First-principles data

crystal; symmetry; system; method; remark; result
amorphous SiO2 with 4.1 OH per nm²; -; "reaction [C4H10O2Si]H* + Ru(EtCp)2 → [C4H10O2Si]Ru(EtCp)* + EtCpH (Ru(EtCp)2 = bis(ethylcyclopentadienyl)ruthenium) at a full inhibitor layer of butyltrihydroxysilane (bound by Si(nBu)(OH)3 + H* → SiC4H11O2* + H2O; 2.8 per nm²), less one molecule per cell,, 1.45 nm² cell"; ωB97M-V//r2SCAN+rVV10; "not checked against measurements; one patch of a glass that a learned potential made; the slab has a lower form"; reaction energy (from the separated reactants to the adsorbed products) 0.27 eV
Pt; Fm-3m; free-standing 0.23 nm thick (111) film, 1 atomic layer; r2SCAN on rescaled PBEsol geometries; this method missed its lab check on elements' work functions; work function 6.79 eV
Ga₂O₃ in the amorphous state; -; O atom (bonded to 3 Ga at 1.81 to 1.92 Å), undefected host, quenched structure no. 3; r2SCAN; "such values missed their lab check; a learned potential made the glass"; "quadrupole coupling C_Q of ¹⁷O 4.37 MHz; field-gradient asymmetry η 0.23"
the reaction AlH2(Cp)* → AlH(Cp)* + H* on Al-terminated Al3Ta(110); -; -; optB88-vdW//rev-vdW-DF2; "the same calculation in rev-vdW-DF2 missed its lab check; the top lies below the separated reactants or products"; "activation barrier from the adsorbed reactant 0.74 eV; energy of the transition state relative to the gas-phase reactant -1.70 eV"
normal spinel magnesium aluminium oxide; -; nitrogen on the oxygen site, chemical potentials referenced to the elemental phases; HSE06; not checked against measurements; "formation energy with Fermi level in mid gap 5.37 eV; most stable charge with Fermi level in mid gap -1 e; formation energy with Fermi level at valence band top (charge +4) 1.56 eV; formation energy with Fermi level at valence band top (charge +3) 2.32 eV; formation energy with Fermi level at valence band top (charge +2) 3.33 eV; formation energy with Fermi level at valence band top (charge +1) 4.69 eV"
zinc-blende indium monophosphide; F4̄3m, cubic; gallium on the phosphorus site, N↑ − N↓ equivalent to 2 μB at q = 0 and 1 μB at q = -1; r2SCAN; "the spin is unsure; this method missed its lab check"; "transition level above valence band (0/-1) 0.57 eV; transition level below conduction band (0/-1) 0.46 eV"
rutile TiO2 with 3 Sc for Ti and 1 interstitial Sc in 12 formula units; -; lowest arrangement found, stress-free, space group P1; HSE06 on r2SCAN+rVV10 geometries; "not checked against measurements; the rutile cell can't hold a distortion that may lower it"; computed band gap 3.96 eV
CuAl; C2/m, monoclinic; substitutional Al on the Cu sublattice paired with a single Cu vacancy, β = 125°; RPBE + transition-state theory with r2SCAN vibrations; "the same calculation in r2SCAN missed its lab check on diffusion in compounds; a lower path may exist; the path runs obliquely to this direction"; log10 of the defect's own diffusion coefficient in cm²/s at 300 °C (along c) -13.1
Σ5 (210)[001] symmetric tilt grain boundary of Cu3Au-type Al₃Sc with substitutional Cu on Sc sites; -; areal solute density 2.68 atoms/nm²; r2SCAN; -; "shortest Cu-Al distance 2.52 Å; shortest Cu-Sc distance 2.83 Å; expansion normal to the boundary, relative to the clean one -0.10 Å"
bare Ru(0001); -; "reaction C4H9S* → C4H8 + SH* at a full inhibitor layer of butanethiol (bound by BuSH → C4H9S* + ½ H2; 5.7 per nm²), 1.57 nm² cell"; transition-state theory on r2SCAN+rVV10; "this method missed its lab check on layers' densities and losses; a lower path may exist; with estimated vibrations"; "Arrhenius activation energy of the forward reaction (250 °C) 1.66 eV; log10 of the prefactor of the forward reaction in s⁻¹ (250 °C) 13.1; log10 of the rate constant of the forward reaction in s⁻¹ (250 °C) -2.9"
pristine TiN(100); -; "reaction [C2H3O2]* + Mo(C6H6)2 → [C2H3O2]Mo(C6H6)* + C6H6 at a full inhibitor layer of acetic acid (bound by AcOH → C2H3O2* + ½ H2; 5.6 per nm²), less one molecule per cell,, lateral cell area: 1.78 nm²"; rev-vdW-DF2//r2SCAN+rVV10; "not checked against measurements; a structure isn't fully relaxed"; reaction energy (from the separated reactants to the separated products) -0.67 eV
wurtzite AlN with 6.25% Be on the cation sublattice compensated by V_N on 2.08% of N sites; -; stress-free, Al₄₅Be₃N₄₇ SQS supercell, one configuration; HSE06; -; longitudinal sound speed along c at open circuit 10.95 km/s
hydroxylated monoclinic-phase HfO₂(1̄11) with 2.3 terminal OH/nm² and 2.3 bridging OH/nm², after adsorbing 1.5 HCl/nm²; -; reaction HCl(g) → HCl(surface, split or whole), lateral cell area of 1.31 nm²; RPA@PBEsol//r2SCAN+rVV10; not checked against measurements; mean reaction energy (from zero up to this coverage) -1.73 eV
one Cu atom on a free-standing 1H-MoSe₂ sheet with a MoSe3 vacancy complex cut from the top side, three Se neighbours of the missing Mo being absent; -; as adsorbed, bottom-side approach; r2SCAN+rVV10; -; "Bader charge of Cu 0.29 e; Hirshfeld moment of Cu 0.03 μB; net spin moment 1 μB; shortest Cu-Se distance 2.29 Å; shortest Cu-Mo distance 2.96 Å"
amorphous InGaZnO4 of low density (5.24 g/cm³); -; "Ga atom (bonded to 4 O; 2.61 Å from the defect) at interstitial H (charge -1; as a hydroxyl; nearest metals Ga at 2.4 Å, Zn at 2.5 Å, Ga at 2.6 Å, Zn at 2.6 Å and Zn at 3.0 Å)"; HSE06 on r2SCAN geometries; "such values missed their lab check; a learned potential made the glass; metals trap two of the electrons, and in HSE06 such forms are almost never as stable as charge +1; includes a lasting rearrangement of the glass"; quadrupole coupling C_Q of ⁷¹Ga 20.2 MHz
hcp Ru(0001) – CrB-type HfAl(001) heterointerface; -; stacking listed from the bottom, 8:3 coincidence supercell, up to 2% strain, close-packed rows aligned; r2SCAN; "this method missed its lab check; an idealized interface; it has moments that may be an artifact"; work of adhesion (between the lower Ru and the upper HfAl) 4.27 J/m²
near-interfacial interstitial H in a stack of nitrided SiO₂ on the polar faces of 4H-SiC; -; 3.5 Å into the amorphous SiO2 from interface 1, the Si face, (0001), of 4H-SiC against nitrided SiO2, bonded to 1 C at charge +1, bonded to 1 Si at charge -1, Fermi level at the VBM of 4H-SiC, against H2 molecules; r2SCAN; "one site in one model; its depth differs with its charge; not checked against measurements"; "formation energy (charge +1) -1.78 eV; formation energy (charge -1) 3.08 eV"
rutile TiO2 with 1 Al for Ti and 1 F for O in 8 formula units; -; lowest arrangement found, stress-free, space group Cm, the ideal rutile cell's axes a ≤ b; r2SCAN+rVV10; not checked against measurements; "lattice constant a 4.571 Å; lattice constant b 4.571 Å; lattice constant c 2.943 Å; volume per formula unit 30.74 Å³; largest deviation of a cell angle from 90° 0.9 degrees"
diamond cubic elemental silicon; -; rhodium substitutional, most stable geometry for each charge state; HSE06; the spin is unsure; "lowest principal value of the elastic dipole (positive if it expands the crystal) (charge -1, Fermi level at the valence band top) -9.9 eV; middle principal value of the elastic dipole (positive if it expands the crystal) (charge -1, Fermi level at the valence band top) -8.3 eV; highest principal value of the elastic dipole (positive if it expands the crystal) (charge -1, Fermi level at the valence band top) 7.5 eV"
bare Ag(111); -; ordered monolayer of the thiol C6H6S (R-SH → RS* + ½ H2, R = phenyl), 4.63 molecules per nm², 2 per cell; rev-vdW-DF2; "not checked against measurements; without the metal adatoms that real thiolates bind"; "reaction energy per molecule (from the uncoated surface and the gas, negative if favourable) -0.99 eV; reaction energy per area (from the uncoated surface and the gas, negative if favourable) -4.6 eV/nm²"
gas-phase dissociation GaF3(py)⁺ (in loosely held pieces) → GaF2(py)⁺ + F; -; py: pyridine; ωB97M-V//ωB97X-D3(BJ); not checked against measurements; dissociation energy at 0 K 1.46 eV
ordered Hf₀.₅Zr₀.₅O₂; Pc, monoclinic; hafnium-site vacancy paired with an oxygen-site vacancy, polar orthorhombic phase, Hf and Zr in alternate (001) planes, charge -3, spin 1/2, on the O site with 2 Hf and 1 Zr at a mean 2.11 Å, about C1 symmetry, nucleus: O with 2 Hf at 2.10 to 2.32 Å and 2 Zr at 2.14 to 2.25 Å, 2.25 Å from the atom with the most spin; r2SCAN on HSE06 geometries; in a test radical the isotropic part was over 25% off the all-electron value; "isotropic ¹⁷O hyperfine coupling a -19.5 MHz; axial ¹⁷O hyperfine coupling b (A∥ = a + 2b) -4.91 MHz"
reaction CoCp(CO)2* → Co(cyclo[CCHCHCHCH])(CO)2* + H* on Al/Co-terminated CoAl(110); -; -; RPBE//rev-vdW-DF2; "this method puts whole depositions too far uphill; the program warned about an electronic state"; reaction energy (each species adsorbed separately) -0.07 eV
Os₂Al₃; I4/mmm, tetragonal; Os randomly substituted for Al, defect concentration 6.0 per 100 sites overall, 10% on the Al sublattice, FM starting configuration, frozen lattice, orientationally averaged, 1/ρ = 1/ρ_↑ + 1/ρ_↓; PBEsol + Kubo-Greenwood; "not checked against measurements; over 15% unsure, as the sampled cells differ; spin mixing could raise it"; "residual resistivity 210 μΩ cm; residual resistivity per defect concentration 35 μΩ cm per % of sites"